When the Mo_Ta defect in Ta₂WN₃ (#157) (1 in 12) is calculated with TASK (remark: doubtful: the cells may differ in a second way, such as a distortion that only some of them made, so their differences needn't come from the stated change), the mean density of states in a window of roughly ±0.4 eV centred on EF is 0.374 states/eV per atom.